Simulation summary

a free-standing (010) film of 6 cation layers cut from monoclinic (P21/c) Hf0.5Zr0.5O2, Hf and Zr in alternate planes, at +3% biaxial strain, bare by LDA on r2SCAN+rVV10 geometries (remark: not checked against measurements) -> surface energy γ (mean of both faces, relative to the equally strained crystal) 2.0 J m-2, E − E_bulk(monoclinic P21/c, unstrained) 672.9 meV per cation, total energy of the uncleaved crystal at matching strain relative to that of undeformed monoclinic bulk (space group P21/c) 81.3 meV per cation, absolute vacuum-level difference between the two surfaces 0.08 eV
unsupported 2-cation-layer HfO2 (110) slab cleaved from the tetragonal P42/nmc phase, indexed with a = 3.6 Å, b = 3.6 Å, c = 5.2 Å, no adsorbates, symmetry imposed by r2SCAN on r2SCAN+rVV10 geometries (remark: not checked against measurements; keeps its phase only while its symmetry is held) -> surface energy γ (mean of both faces) 2.9 J m-2, excess energy over the monoclinic bulk crystal (space group P21/c) 2532.1 meV per cation, absolute vacuum-level difference between the two surfaces 0.00 eV
a free-standing (110) film of 8 cation layers cut from monoclinic (P21/c) ZrO2, with 3 NH3 taken up on each face per 39 Å² cell by r2SCAN on r2SCAN+rVV10 geometries (remark: not checked against measurements) -> surface energy γ (mean of both faces, relative to the crystal and free NH3 at 0 K) 0.3 J m-2, total energy referenced to the bulk monoclinic (P21/c) crystal and isolated NH3 molecules at T = 0 K 92.8 meV per cation, average adsorption energy E_ads per NH3 molecule, referenced to the clean slab (negative if favourable) -0.949 eV